{"compound": "AgRhS₂", "space_group": "R3̄m", "system": "element: Ag", "method": "r²SCAN+rVV10, harmonic", "lowest zone-center optical phonon frequency from r2SCAN (imaginary modes shown as negative) [cm⁻¹]": 64, "highest Γ-point phonon frequency without LO-TO splitting (r2SCAN) [cm⁻¹]": 405, "lowest cell-doubling phonon frequency (r2SCAN, negative if imaginary) [cm⁻¹]": -22, "r²SCAN minimum phonon frequency (negative if imaginary, otherwise set to 0) [cm⁻¹]": -22, "upper limit of the r2SCAN phonon spectrum [cm⁻¹]": 419}
{"compound": "calcium fluoride phosphate", "space_group": "P6₃/m", "method": "r²SCAN, harmonic", "lowest zone-center optical phonon frequency from r2SCAN (imaginary modes shown as negative) [cm⁻¹]": 31, "highest Γ-point phonon frequency without LO-TO splitting (r2SCAN) [cm⁻¹]": 1133, "lowest cell-doubling phonon frequency (r2SCAN, negative if imaginary) [cm⁻¹]": 29, "r²SCAN minimum phonon frequency (negative if imaginary, otherwise set to 0) [cm⁻¹]": 0, "upper limit of the r2SCAN phonon spectrum [cm⁻¹]": 1133, "mode-averaged phonon frequency ω_avg from the r2SCAN meta-GGA [cm⁻¹]": 438}